At the r²SCAN level, Sr3Nd2Sn4 (space group P21/c) shows a density of 5.57 g/cm³ and an energy above competing phases of 66 meV/atom.
At the r²SCAN level, CoTe (cobalt monotelluride) (space group P63/mmc) shows a magnetic moment of 0.00 μB per atom.